MnP2GeSe6, neutral Se-on-P antisite in a sheet, 30-atom cell | GGA-PBE (remark: doubtful) | work function Φ: 4.96 eV
CuAs2 [Pnnm], (100) surface, 9.5 Å film | PW91 | work function Φ: 3.97 eV
W2Mo5, (0001) thin film, film thickness ~13 Å, {111}-oriented with respect to the parent cubic axes, Re in place of the outermost Mo | GGA-PBEsol | work function Φ: 4.51 eV
B3AlP2As2 [Cm], (010) facet, 5.1 Å thick | GGA-PBE | work function Φ: 5.22 eV